[r2SCAN molecular dynamics] OH/H co-terminated Ge(100)-(2×1), one of each per dimer, OH aligned on one side of the row, recoil ejection of GeH from the surface, kick along the outward normal to the group GeH as a whole, which has 3 Ge-Ge bonds to the surface and whose Ge lies 2.12 Å below the highest atom, 1.28 nm² cell at 0 K, one trajectory after a recoil of 8.223 eV: kinetic energy of GeH along the surface normal at t = 124.71 fs = 1.19 eV, kinetic energy of GeH along the surface normal at t = 154.81 fs = 0.97 eV, kinetic energy of GeH along the surface normal at t = 187.88 fs = 0.83 eV